## yttrium oxyiodide (YOI) (R-3m)
MACE-MPA-0+D3(BJ) (machine-learned potential) results
enthalpy of formation: -2.97 eV/atom

## Sr2AuCu (Amm2)
LAK results
remark: doubtful: it includes the strain energy of another functional's geometry
enthalpy of formation: -0.45 eV/atom